| Formula | Space group | Functional | Average Bader volume of C [Å³] | Average Bader volume of H [Å³] | Average Bader volume of O [Å³] | Average Bader volume of N [Å³] | Average Bader volume of S [Å³] |
|---|---|---|---|---|---|---|---|
| C5H4N2O3S2 | P-1, triclinic | r2SCAN+rVV10 | 7.3 | 2.5 | 16.4 | 15.9 | 21.5 |